RPBE//rev-vdW-DF2 predicts that adsorbed N(CH3)2 on Al-terminated θ-CuAl2(001) (remark: the same calculation in rev-vdW-DF2 missed its lab check) has an E_form (ref. CH4(g), NH3(g), H2(g)) of 1.88 eV.
optB88-vdW//rev-vdW-DF2 gives CHCCH2O adsorbed on Co(0001) (remark: the same calculation in rev-vdW-DF2 missed its lab check) an E_form (ref. CH4(g), H2O(g), H2(g)) of 3.15 eV.
DD-PBE0 predicts that a substitutional nitrogen impurity (N_O) in amorphous In-Ga-Zn-O of composition In:Ga:Zn = 1:1:4 (O site, originally CN = 3 with r(O–Zn) = 1.90, 1.91 Å and r(O–In) = 2.07 Å, EC − EF = 0, w.r.t. ½N2 and ½O2) (remark: a learned potential made the glass; not checked against measurements, and a related check on crystals missed; a single hole may be bound too weakly; one site in one model; may include the glass's own relaxation) has a charged-state formation energy (q = 0) of 4.44 eV.
HSE06 (relaxed in HSE06) gives interstitial F in amorphous In-Ga-Zn oxide (In:Ga:Zn = 1:2:1) (at a site where it rests at charge -1 as a fluoride ion, with F bonded to Ga at 1.94 Å, Ga at 2.03 Å, Fermi level at the conduction band minimum, against ½F2) (remark: a learned potential made the glass; not checked against measurements; one site in one model) a charged-state formation energy (q = -1) of -3.71 eV.
RPBE//rev-vdW-DF2 predicts that Al(C2H5)2Cp adsorbed on Al/Ni-terminated NiAl(110) (remark: the same calculation in rev-vdW-DF2 missed its lab check; some starts fell apart, so it may be short-lived) has a formation energy (against Al(C2H5)2Cp(g)) of 0.54 eV and an E_form (ref. Al(s), CH4(g), H2(g)) of 10.28 eV.
RPBE//rev-vdW-DF2 predicts that cyclo[CH2CHCHCHCH2CHCHCH] adsorbed on Si-terminated PtSi(011) (axes b < a < c) (remark: the same calculation in rev-vdW-DF2 missed its lab check) has a reaction energy of formation from gaseous CH4 and gaseous H2 of 9.33 eV.
HISS gives an N vacancy near the interface of Si3N4 on polar GaN surfaces (depth 3.4 Å in a-Si3N4 from interface 1 with the Ga face (0001) of GaN, site with 3 Si neighbours, EF = EV(GaN), referenced to isolated N2 molecules) (remark: one site in one model; not checked against measurements) a ΔHf (q = +1) of 2.82 eV, a ΔHf (q = 0) of 6.04 eV and a ΔHf (q = -1) of 9.72 eV.
r2SCAN+rVV10//rev-vdW-DF2 predicts that Mo(HN(CH3)2)(N(CH3)2)2N adsorbed on Mo/N-terminated β-Mo2N(001) (remark: the same calculation in rev-vdW-DF2 missed its lab check) has a ΔEf [Mo(s), CH4(g), NH3(g), H2(g) reference] of 2.64 eV.
rev-vdW-DF2 gives adsorbed CCHCHO on Ir(111) (remark: this method missed its lab check) an E_form (ref. CH4(g), H2O(g), H2(g)) of 3.08 eV.
rev-vdW-DF2 gives COOH on the Si-terminated (10-12) surface of NbSi2 (remark: this method missed its lab check) an E_form (ref. H2O(g), CH4(g), H2(g)) of 1.22 eV.
r2SCAN+rVV10//rev-vdW-DF2 gives adsorbed CC(O)CO on Mo(111) (remark: the same calculation in rev-vdW-DF2 missed its lab check) an E_form (ref. CH4(g), H2O(g), H2(g)) of 3.01 eV.
optB88-vdW//rev-vdW-DF2 gives the Al(CH3CH(CH2)CH3)3Cl surface species on the Al-terminated (110) facet of Al3Ta (remark: the same calculation in rev-vdW-DF2 missed its lab check) a ΔEf [Al(s), CH4(g), HCl(g), H2(g) reference] of 4.32 eV.
HISS predicts that a near-interface O vacancy in the nitrided SiO2/4H-SiC system on the polar (0001) and (000-1) faces (3.0 Å into the amorphous SiO2 from interface 1, the Si face, (0001), of 4H-SiC against nitrided SiO2, at a site bonded to 2 Si, Fermi level at the VBM of 4H-SiC, against O2 molecules) (remark: one site in one model; not checked against measurements) has a ΔHf (q = +1) of 4.02 eV and a ΔHf (q = 0) of 4.86 eV.
HSE06 (relaxed in HSE06) predicts that substitutional Cl at the O site in amorphous Ga2O3 (site: O, original coordination: 3 Ga (1.90, 1.90, 1.98 Å), Fermi level: CBM, reference states: ½Cl2 and ½O2) (remark: a learned potential made the glass; not checked against measurements; one site in one model) has a charged-state formation energy (q = +1) of 3.30 eV and a charged-state formation energy (q = -1) of 3.71 eV.
DFT (r2SCAN) predicts that a silicon vacancy (V_Si) in the vicinity of the Si(001)-Si4O5N2 interface (0.6 Å into the Si from interface 2, at a site bonded to 2 O + 2 Si, Fermi level at the VBM of Si, against Si) (remark: one site in one model; includes a wider rearrangement of the stack; not checked against measurements) has a ΔHf (q = +2) of 3.92 eV and a ΔHf (q = 0) of 2.86 eV.
HSE06 (relaxed in HSE06) predicts that a water interstitial (H2O or 2 OH) in amorphous In-Ga-Zn oxide of atomic ratio In:Ga:Zn = 1:3:6 (at a site beside a void where it rests at charge 0 as two hydroxyls, with O bonded to Zn at 2.02 Å, Zn at 2.12 Å, In at 2.28 Å, and O bonded to Zn at 1.97 Å, Ga at 1.99 Å, Fermi level at the conduction band minimum, against water vapour) (remark: a learned potential made the glass; not checked against measurements, and a related check on crystals missed; without dispersion; one site in one model) has a charged-state formation energy (q = 0) of -0.93 eV.